the Tl4InBr5 (1 0 0) surface [#87] (15.5 Å thick layer) was studied in vdW-DF3-opt1, where its VBM depth below vacuum equals 5.39 eV. the CsLiCdO2 (0 1 0) surface [#2] (5.6 Å thick layer) was studied in r²SCAN+D4, where its VBM depth below vacuum equals 3.75 eV. The (010) surface of BaZnP [C2/m] (12.5 Å film) was studied in BEEF-vdW, where its VBM depth below vacuum equals 2.94 eV. A two-dimensional structure of HfZrSe2Te2 [#6] (4-layer stack) was studied in HSE06+D3(BJ) (remark: doubtful: this k-mesh is coarse for a metal), where its VBM depth below vacuum equals 5.11 eV.